DFT results

| Compound | Case | Functional | Remark | Result |
|---|---|---|---|---|
| low-cristobalite SiO2(101) with 4.9 single silanol groups per square nanometre | reaction O-La(C5H5)2* + O3 → O-La(C5H5)(C5H5O3)* (oxidant's insertion; following O-H* + LaCp3 → O-La(C5H5)2* + CpH; the grafted La is bonded to two O and two OH of the surface), 1.63 nm² slab cell | HSE06-D3(BJ)//r²SCAN+rVV10 | not checked against measurements; one determinant describes ozone poorly; other bonds change too | activation energy from an intermediate 0.86 eV; ΔETS with reactants at infinite separation as reference 0.05 eV; backward barrier from an intermediate 1.05 eV |
| amorphous indium gallium oxide with an atomic In:Ga ratio of 3:1 | O atom (bonded to 3 In at 2.02 to 2.10 Å), defect-free quenched configuration #6 | HSE06 on r²SCAN geometries | such values missed their lab check; a learned potential made the glass | ¹⁷O C_Q 6.92 MHz |